## antifluorite dilithium selenide, uniaxial [001] strain of -0.8%
DFT (PBEsol) results
crystal density: 2.946 g cm⁻³
average distance from each atom to its closest neighbor: 2.571 Å
minimum first-shell distance around Se: 2.571 Å
d_max from Se to its first coordination shell: 2.571 Å
mean strain normal to the load axis: 0.173 %
experimental value: unstrained Li2Se (fluorite, Fm-3m): density 2.83 g/cm³ (X-ray)